Computed values

With MACE-MPA-0 (machine-learned potential), we obtain for V2MoRu3 (P4/mmm, no. 123) a volume of 14.0 Å³/atom.
With DFT-PBEsol, we obtain for Cu8Ni4In3Sn (I4mm, no. 107) a volume of 13.2 Å³/atom.